Simulation summary

Task: estimate the r2SCAN+rVV10 result for Si0.818N0.182:H glass (34 at.% H, 2.168 g/cm3) (remark: a learned potential made the glass).
Answer: Cahill–Pohl κ_min at 300 K 1.2 W/m·K, Cahill–Pohl κ_min in the high-temperature limit 1.5 W/m·K, longitudinal sound velocity v_l 7.21 km/s and shear sound velocity 4.02 km/s

Task: estimate the r2SCAN+rVV10 result for Si:H glass (7 at.% H, 2.303 g/cm3) (remark: a learned potential made the glass).
Answer: Cahill–Pohl κ_min at 300 K 1.1 W/m·K, Cahill–Pohl κ_min in the high-temperature limit 1.3 W/m·K, longitudinal sound velocity v_l 7.65 km/s and shear sound velocity 4.39 km/s